Simulation summary

| Formula | Space group | Theory | Volume [Å³/atom] |
|---|---|---|---|
| Pb2MgO5 | Cmcm | r²SCAN | 14.6 |